monoclinic Ca2 La1 O6 Sb1 (space group P21/c, no. 14) by PET-MAD corrected by r2SCAN, by classical dynamics (remark: an upper limit) => log10 of O's tracer diffusion coefficient (or its upper limit) at 1200 K with 2% of its sites empty, in dynamics under a potential corrected by DFT -6.15 cm²/s, log ionic conductivity of O (or its upper limit) at 1200 K with 2% of its sites empty -1.26 log₁₀ of S/cm